| Formula | System | Theory | Remark | Lowest-formation-energy charge state, E_F at VBM of β-Ga₂O₃ [e] | Lowest-formation-energy charge state, E_F at CBM of β-Ga₂O₃ [e] |
|---|---|---|---|---|---|
| an O vacancy with added 2 H near the interface of amorphous Al2O3 on β-Ga2O3(-201) | 3.1 Å into the amorphous Al2O3 from interface 1 | TASK | one site in one model; shallow levels aren't counted; the passivant doesn't stay bonded at the defect; its depth differs with its charge | 4 | 2 |